Computed values

formula; space group; functional; heat of formation [eV atom⁻¹]
Pu₂Hg₃Bi₃; P4̄m2; DFT (r2SCAN); -0.35
CuCd₂GaTe₄; I4̄; DFT (r2SCAN); -0.45